Relaxed structures from a DFT study of interstitial H in a stack of monoclinic HfO2(010) between TiN(001) electrodes with 3.7 more O per nm²

They can include metastable forms and reference structures, such as a clean host or a free molecule. Learned potentials proposed many of the starting structures, and made any amorphous part.

A periodic cell (HHf56N60O120Ti60), relaxed in HSE06:
297
Lattice="10.59 0 0 3.6134 10.0883 0 -0.6001 1.0899 30.2853" pbc="T T T"
N 8.748 0.322 0
Ti 6.748 0.834 0.013
Ti 9.108 2.547 0.007
Ti 4.938 3.252 0.022
Ti 3.306 5.887 0.008
Ti 9.656 6.55 0
Ti 5.637 7.59 -0.002
Ti 12.007 8.242 0.028
N 4.665 1.203 0.131
N 7.023 2.861 0.135
N 2.929 3.741 0.105
N 11.792 6.187 0.123
N 7.655 7.071 0.126
N 3.52 7.952 0.118
N 5.905 9.65 0.116
N 11.14 2.048 0.166
N 9.391 4.528 0.161
N 5.297 5.422 0.196
N 10.007 8.726 0.167
N 6.717 0.768 2.11
N 2.6 1.622 2.125
N 9.084 2.447 2.127
N 4.965 3.293 2.123
N 11.457 4.131 2.138
N 3.234 5.829 2.134
N 9.705 6.634 2.126
N 5.597 7.52 2.111
N 12.062 8.321 2.123
N 7.963 9.177 2.143
N 3.839 10.028 2.114
Ti 8.762 0.333 2.183
Ti 4.673 1.172 2.209
Ti 11.135 2.047 2.189
Ti 7.013 2.891 2.223
Ti 2.917 3.728 2.213
Ti 9.396 4.542 2.223
N 7.334 4.973 2.156
Ti 5.294 5.419 2.231
Ti 11.767 6.218 2.22
Ti 7.644 7.075 2.226
Ti 3.541 7.929 2.218
Ti 9.997 8.733 2.219
Ti 5.907 9.615 2.211
Ti 4.957 3.279 4.244
Ti 5.59 7.514 4.236
Ti 12.066 8.353 4.238
N 8.768 0.348 4.272
Ti 6.723 0.764 4.266
N 4.656 1.189 4.265
Ti 2.588 1.625 4.288
N 11.133 2.033 4.271
Ti 9.087 2.427 4.264
N 7.024 2.864 4.276
N 2.912 3.716 4.271
Ti 11.455 4.108 4.312
N 9.391 4.541 4.275
Ti 7.329 4.948 4.303
N 5.28 5.395 4.273
Ti 3.225 5.817 4.29
N 11.758 6.232 4.27
Ti 9.701 6.643 4.267
N 7.646 7.07 4.265
N 3.533 7.925 4.269
N 10.013 8.75 4.272
Ti 7.967 9.189 4.287
N 5.901 9.604 4.261
Ti 3.837 10.044 4.296
Ti 8.753 0.327 6.348
Ti 4.644 1.194 6.324
Ti 7.009 2.855 6.327
Ti 2.933 3.733 6.328
Ti 9.38 4.551 6.327
Ti 5.289 5.396 6.312
Ti 11.744 6.247 6.324
Ti 7.633 7.057 6.305
Ti 3.536 7.932 6.322
Ti 10.001 8.732 6.322
Ti 5.921 9.564 6.313
N 6.707 0.754 6.42
N 2.599 1.608 6.423
Ti 0.547 2.041 6.374
N 9.077 2.441 6.431
N 4.965 3.288 6.394
N 11.452 4.145 6.428
N 7.328 4.951 6.427
N 3.222 5.833 6.415
N 9.692 6.641 6.412
N 5.589 7.494 6.388
N 12.06 8.333 6.419
N 7.963 9.169 6.418
N 3.841 10.022 6.411
N 8.759 0.326 8.365
N 4.648 1.172 8.406
N 7.014 2.82 8.443
N 2.925 3.743 8.376
N 9.401 4.522 8.422
N 5.272 5.397 8.411
N 11.722 6.268 8.424
N 7.626 7.047 8.355
N 3.539 7.956 8.434
N 5.91 9.601 8.387
Ti 6.717 0.778 8.539
Ti 2.628 1.53 8.489
Ti 9.074 2.489 8.541
Ti 11.498 4.235 8.511
Ti 7.293 4.908 8.538
Ti 3.265 5.887 8.499
Ti 9.635 6.593 8.531
N 10.003 8.726 8.463
Ti 7.978 9.196 8.536
Ti 3.818 9.941 8.488
N 0.55 2.06 8.602
Ti 4.887 3.312 8.606
Ti 5.691 7.474 8.58
Ti 11.974 8.307 8.624
O 4.892 3.22 10.4
O 7.334 4.55 10.448
O 3.136 6.268 10.398
O 9.3 6.644 10.416
O 5.724 7.566 10.385
O 6.945 0.777 10.537
O 2.457 1.443 10.512
O 9.143 2.211 10.497
O 1.184 4.146 10.51
O 8.165 9.269 10.485
O 3.635 9.947 10.484
O 11.826 8.53 10.57
Hf 0.609 2.253 10.882
Hf 6.527 2.712 11.325
Hf 4.057 7.951 11.275
Hf 9.832 8.372 11.366
Hf 12.4 10.424 11.589
Hf 8.123 5.627 11.944
Hf 7.167 10.484 11.877
Hf 2.514 5.17 11.972
O 5.175 1.482 12.461
O 10.459 1.416 12.584
O 4.149 6.503 12.668
O 5.69 9.115 12.709
O 9.611 6.808 12.777
O 6.547 4.087 12.906
O 2.999 9.025 12.882
O 11.012 9.26 12.9
O 7.744 1.692 12.996
O 9.105 4.294 13.047
O 8.386 9.146 13.035
O 1.185 3.976 13.089
O 3.789 4.065 13.051
O 12.2 6.511 13.173
O 6.903 6.589 13.182
O 2.544 1.428 13.362
Hf 5.251 5.415 13.934
Hf 4.476 10.281 13.877
Hf 10.579 5.459 14.016
Hf 9.741 10.531 13.981
H 10.825 2.475 14.171
Hf 7.872 3.259 14.43
Hf 7.062 8.213 14.415
Hf 12.334 8.213 14.408
Hf 2.625 3.178 14.45
O 0.684 2.128 14.967
O 6.157 2.155 15.093
O 5.356 7.152 15.109
O 10.714 7.147 15.217
O 3.186 9.557 15.416
O 4.039 4.552 15.514
O 9.32 4.573 15.536
O 5.83 9.597 15.5
O 8.492 9.628 15.508
O 11.14 9.632 15.515
O 1.365 4.495 15.636
O 6.675 4.587 15.552
O 8.787 2.129 15.887
O 2.711 7.122 15.86
O 8.002 7.16 15.87
O 3.457 2.118 15.979
Hf 5.235 3.177 16.611
Hf 4.402 8.187 16.568
Hf 9.707 8.23 16.596
Hf 10.481 3.233 16.687
Hf 2.65 5.436 17.044
Hf 7.932 5.462 17.036
Hf 7.113 10.464 17.032
Hf 12.403 10.494 17.005
O -0.033 1.436 17.636
O 5.227 1.437 17.701
O 4.367 6.494 17.722
O 9.644 6.503 17.74
O 5.677 9.093 18.047
O 1.198 4.058 18.134
O 6.508 4.058 18.078
O 3.025 9.108 18.124
O 10.976 9.109 18.061
O 3.857 4.05 18.161
O 9.153 4.05 18.154
O 8.328 9.088 18.155
O 2.584 1.428 18.544
O 7.889 1.448 18.513
O 7.003 6.5 18.508
O 12.307 6.502 18.51
Hf 5.288 5.435 19.205
Hf 10.584 5.464 19.226
Hf 4.463 10.475 19.18
Hf 9.756 10.48 19.196
Hf 2.576 3.168 19.639
Hf 7.871 3.172 19.647
Hf 7.045 8.22 19.629
Hf 12.345 8.229 19.628
O 0.841 2.113 20.3
O 6.15 2.123 20.302
O 5.328 7.153 20.324
O 10.628 7.174 20.329
O 4.008 4.559 20.673
O 9.306 4.562 20.678
O 3.181 9.597 20.655
O 5.814 9.595 20.732
O 8.467 9.607 20.661
O 11.118 9.609 20.746
O 1.355 4.548 20.779
O 6.656 4.555 20.762
O 3.488 2.126 21.122
O 8.815 2.123 21.105
O 2.681 7.148 21.09
O 7.982 7.155 21.088
Hf 5.211 3.178 21.799
Hf 10.52 3.167 21.803
Hf 4.376 8.205 21.784
Hf 9.675 8.222 21.804
Hf 2.622 5.43 22.246
Hf 7.925 5.461 22.246
Hf 7.072 10.478 22.221
Hf 12.386 10.495 22.234
O 5.165 1.463 22.901
O -0.101 1.467 22.963
O 4.319 6.5 22.963
O 9.619 6.519 22.969
O 1.197 4.022 23.316
O 3.834 4.028 23.32
O 6.485 4.066 23.304
O 9.152 4.08 23.349
O 2.994 9.099 23.304
O 5.636 9.075 23.264
O 8.284 9.097 23.276
O 10.958 9.093 23.28
O 7.834 1.498 23.64
O 1.63 6.51 23.632
O 2.515 1.409 23.724
O 6.956 6.512 23.672
Hf 9.752 10.494 24.346
Hf 5.277 5.43 24.39
Hf 10.591 5.424 24.409
Hf 4.421 10.402 24.402
Hf 2.604 3.105 24.843
Hf 7.897 3.202 24.831
Hf 7.083 8.241 24.844
Hf 12.342 8.207 24.832
O 6.21 2.089 25.505
O 10.731 7.149 25.649
O 5.457 7.028 25.652
O 8.557 9.543 25.74
O 1.003 1.836 25.846
O 3.99 4.474 25.797
O 3.223 9.342 25.815
O 1.345 4.355 25.929
O 9.367 4.57 25.894
O 5.782 9.528 25.889
O 11.157 9.743 25.905
O 2.74 6.827 26.039
O 6.697 4.477 26.094
O 8.179 7.11 26.082
O 8.917 2.117 26.174
O 3.587 2.053 26.361
Hf 4.233 7.994 26.878
Hf 9.757 8.394 26.866
Hf 5.21 3.135 26.963
Hf 10.499 3.169 27.235
Hf 2.538 5.257 27.425
Hf 8.122 5.583 27.386
Hf 5.892 10.881 27.457
Hf 8.056 1.014 27.631
O 10.001 1.25 28.301
O 6.348 1.991 28.259
O 1.72 2.617 28.312
O 8.74 3.771 28.336
O 4.146 4.287 28.347
O 11.199 5.044 28.269
O 6.54 5.995 28.435
O 3.074 6.958 28.412
O 9.118 7.24 28.4
O 5.022 9.068 28.374
O 11.113 9.292 28.355
O 7.493 10.335 28.423
Ti 10.964 5.259 30.174
Ti 6.624 6.086 30.235
Ti 7.469 10.253 30.224
Ti 3.172 11.081 30.236
Ti 1.969 2.651 30.28

A periodic cell (HHf56N60O120Ti60), relaxed in HSE06:
297
Lattice="10.59 0 0 3.6134 10.0883 0 -0.6001 1.0899 30.2853" pbc="T T T"
Ti 6.751 0.848 0.012
Ti 2.557 1.571 0.019
Ti 9.117 2.556 0.036
Ti 4.952 3.256 0.037
Ti 3.305 5.907 0.006
Ti 9.664 6.557 0.029
Ti 5.645 7.626 0.013
N 8.753 0.347 0.089
N 4.682 1.208 0.136
N 11.144 2.061 0.134
N 7.02 2.888 0.132
N 2.931 3.76 0.099
N 11.799 6.214 0.112
N 7.661 7.09 0.115
N 3.516 7.98 0.099
N 5.901 9.663 0.128
N 9.398 4.545 0.151
N 5.304 5.438 0.189
N 10.016 8.759 0.17
N 6.728 0.791 2.126
N 2.609 1.64 2.115
N 9.092 2.469 2.123
N 4.969 3.314 2.122
N 11.465 4.151 2.128
N 3.242 5.852 2.126
N 9.716 6.655 2.124
N 5.6 7.541 2.109
N 12.072 8.34 2.123
N 7.972 9.197 2.15
N 3.845 10.048 2.119
Ti 8.785 0.354 2.198
Ti 4.668 1.187 2.215
Ti 11.144 2.054 2.187
Ti 7.03 2.915 2.217
Ti 2.913 3.751 2.204
Ti 9.409 4.561 2.215
N 7.343 4.991 2.156
Ti 5.297 5.435 2.225
Ti 11.781 6.237 2.214
Ti 7.652 7.1 2.216
Ti 3.539 7.965 2.211
Ti 10.02 8.753 2.221
Ti 5.902 9.637 2.204
Ti 2.612 1.638 4.248
Ti 9.091 2.454 4.226
Ti 4.981 3.303 4.237
Ti 9.701 6.67 4.247
Ti 5.615 7.535 4.222
N 8.778 0.37 4.272
Ti 6.727 0.784 4.295
N 4.67 1.21 4.267
N 11.145 2.053 4.267
N 7.038 2.887 4.277
N 2.927 3.737 4.26
Ti 11.459 4.141 4.323
N 9.402 4.565 4.273
Ti 7.344 4.976 4.32
N 5.295 5.418 4.271
Ti 3.245 5.841 4.277
N 11.768 6.255 4.265
N 7.658 7.092 4.267
N 3.546 7.947 4.265
Ti 12.067 8.373 4.267
N 10.023 8.773 4.274
Ti 7.984 9.205 4.303
N 5.915 9.623 4.259
Ti 3.851 10.056 4.327
Ti 4.663 1.239 6.319
Ti 7.042 2.881 6.333
Ti 2.938 3.758 6.315
Ti 9.411 4.547 6.33
Ti 5.289 5.416 6.32
Ti 11.765 6.264 6.327
Ti 7.644 7.071 6.313
Ti 3.555 7.939 6.325
Ti 10.023 8.76 6.332
Ti 5.918 9.595 6.32
Ti 8.789 0.377 6.354
N 6.727 0.783 6.422
N 2.611 1.633 6.414
Ti 0.563 2.075 6.351
N 9.106 2.464 6.434
N 4.98 3.315 6.391
N 11.472 4.167 6.418
N 7.345 4.973 6.427
N 3.235 5.856 6.419
N 9.705 6.658 6.414
N 5.607 7.518 6.389
N 12.074 8.36 6.431
N 7.975 9.199 6.413
N 3.861 10.04 6.42
N 8.782 0.372 8.436
N 4.659 1.212 8.399
N 7.05 2.848 8.419
N 2.942 3.757 8.367
N 9.425 4.537 8.446
N 5.287 5.42 8.424
N 11.741 6.296 8.433
N 7.646 7.074 8.351
N 3.561 7.964 8.392
N 10.008 8.749 8.443
N 5.932 9.621 8.405
Ti 6.768 0.862 8.495
Ti 2.599 1.569 8.507
N 0.589 2.068 8.48
Ti 11.527 4.231 8.482
Ti 7.315 4.883 8.509
Ti 3.291 5.945 8.526
Ti 9.637 6.601 8.539
Ti 8.002 9.248 8.489
Ti 3.841 9.966 8.475
Ti 9.198 2.495 8.64
Ti 4.861 3.329 8.594
Ti 5.728 7.499 8.6
Ti 11.964 8.311 8.568
O 4.832 3.242 10.403
O 3.224 6.375 10.44
O 9.261 6.641 10.435
O 5.818 7.586 10.417
O 6.986 0.933 10.536
O 2.419 1.492 10.498
O 1.283 4.237 10.495
O 7.32 4.491 10.48
O 8.187 9.337 10.493
O 3.637 9.845 10.536
O 9.442 2.233 10.556
O 11.718 8.555 10.559
Hf 0.811 2.488 11.302
Hf 6.418 2.753 11.393
Hf 4.219 8.019 11.417
Hf 9.783 8.354 11.404
Hf 12.391 10.359 11.409
Hf 8.063 5.631 11.941
Hf 7.143 10.479 11.854
Hf 2.535 5.271 11.969
O 5.092 1.503 12.538
O 10.229 1.504 12.795
O 4.105 6.548 12.781
O 9.537 6.816 12.814
O 5.675 9.167 12.769
O 2.997 9.083 12.942
O 10.988 9.289 12.886
O 7.749 1.75 13.008
H 9.349 1.876 13.047
O 1.107 3.949 12.954
O 6.486 4.106 12.969
O 9.052 4.301 13.047
O 8.348 9.163 13.045
O 2.24 1.591 13.057
O 3.721 4.103 13.078
O 12.137 6.522 13.168
O 6.839 6.599 13.177
Hf 5.201 5.408 13.995
Hf 10.532 5.456 14.01
Hf 4.446 10.364 14.036
Hf 9.738 10.522 14.011
Hf 7.059 8.186 14.434
Hf 12.325 8.223 14.409
Hf 2.525 3.151 14.469
Hf 7.84 3.292 14.483
O 6.202 2.133 15.145
O 0.895 2.012 15.204
O 5.364 7.138 15.167
O 10.695 7.138 15.213
O 1.347 4.53 15.546
O 4.003 4.533 15.548
O 9.304 4.554 15.545
O 3.171 9.553 15.488
O 5.84 9.591 15.485
O 8.499 9.605 15.514
O 11.132 9.62 15.513
O 6.64 4.592 15.594
O 3.557 2.049 15.836
O 8.823 2.086 15.838
O 2.7 7.112 15.847
O 8.007 7.134 15.87
Hf 10.515 3.139 16.596
Hf 5.217 3.167 16.617
Hf 4.382 8.163 16.602
Hf 9.699 8.21 16.601
Hf 2.624 5.423 17.034
Hf 7.104 10.465 17.029
Hf 12.38 10.482 17.034
Hf 7.934 5.443 17.07
O 5.171 1.449 17.74
O 10.452 1.444 17.744
O 4.324 6.481 17.747
O 9.624 6.504 17.759
O 5.659 9.089 18.046
O 1.196 4.041 18.076
O 6.492 4.046 18.1
O 3.003 9.083 18.139
O 10.956 9.103 18.065
O 3.841 4.034 18.156
O 9.138 4.044 18.165
O 8.304 9.088 18.153
O 2.531 1.444 18.481
O 7.822 1.458 18.488
O 6.977 6.498 18.503
O 12.278 6.489 18.493
Hf 5.275 5.421 19.211
Hf 10.575 5.423 19.203
Hf 4.44 10.462 19.186
Hf 9.737 10.475 19.203
Hf 2.573 3.15 19.632
Hf 7.87 3.165 19.646
Hf 7.035 8.211 19.634
Hf 12.329 8.201 19.634
O 0.871 2.086 20.329
O 6.165 2.095 20.343
O 5.326 7.14 20.33
O 10.622 7.14 20.331
O 4.008 4.54 20.675
O 9.307 4.546 20.687
O 3.172 9.583 20.662
O 5.813 9.586 20.729
O 8.463 9.593 20.668
O 11.111 9.589 20.74
O 1.358 4.529 20.752
O 6.653 4.543 20.769
O 3.517 2.095 21.089
O 8.835 2.095 21.076
O 2.685 7.127 21.077
O 7.98 7.139 21.081
Hf 5.213 3.165 21.806
Hf 10.522 3.151 21.798
Hf 4.373 8.197 21.784
Hf 9.676 8.201 21.795
Hf 2.621 5.413 22.233
Hf 7.926 5.45 22.242
Hf 7.07 10.466 22.225
Hf 12.379 10.486 22.229
O -0.127 1.462 22.978
O 5.13 1.486 22.977
O 4.309 6.495 22.964
O 9.611 6.512 22.975
O 1.199 4.012 23.3
O 3.83 4.024 23.314
O 6.482 4.047 23.32
O 9.157 4.07 23.339
O 2.99 9.088 23.294
O 5.637 9.068 23.257
O 8.288 9.092 23.272
O 10.952 9.088 23.27
O 7.797 1.512 23.609
O 1.627 6.497 23.611
O 2.491 1.415 23.691
O 6.949 6.503 23.658
Hf 9.77 10.473 24.342
Hf 5.276 5.43 24.388
Hf 10.595 5.409 24.405
Hf 4.425 10.396 24.397
Hf 2.609 3.095 24.835
Hf 7.926 3.21 24.827
Hf 7.097 8.222 24.839
Hf 12.371 8.173 24.82
O 6.413 1.944 25.72
O 5.475 7.017 25.656
O 10.759 7.115 25.65
O 8.582 9.523 25.741
O 1.059 1.817 25.845
O 3.998 4.464 25.793
O 3.247 9.323 25.802
O 1.353 4.344 25.918
O 9.36 4.575 25.884
O 5.809 9.515 25.869
O 11.194 9.681 25.858
O 2.772 6.811 26.021
O 9.034 2.105 26.077
O 6.686 4.447 26.066
O 8.198 7.09 26.067
O 3.657 2.035 26.309
Hf 4.256 7.996 26.885
Hf 9.771 8.358 26.857
Hf 5.223 3.152 26.975
Hf 10.501 3.147 27.243
Hf 7.946 1.047 27.43
Hf 2.547 5.261 27.416
Hf 8.144 5.585 27.407
Hf 5.946 10.876 27.424
O 9.873 1.262 28.276
O 6.348 2.031 28.312
O 1.707 2.572 28.295
O 8.738 3.776 28.311
O 4.143 4.273 28.343
O 11.213 5.046 28.254
O 11.081 9.363 28.328
O 6.538 5.999 28.418
O 3.082 6.966 28.399
O 9.131 7.23 28.392
O 5.03 9.112 28.358
O 7.531 10.352 28.422
Ti 10.973 5.27 30.149
Ti 6.618 6.104 30.222
Ti 7.491 10.278 30.223
Ti 3.146 11.103 30.163
Ti 11.409 9.371 30.274
